Simulation summary

Compound, Space group, Theory, V/N [Å³ per atom]
Sn₂GeS₄, "P2₁/c, no. 14", r2SCAN+rVV10, 25.0
Zr-Co-Cu-Al compound ZrCoCuAl, "F4̄3m, no. 216", r2SCAN, 14.7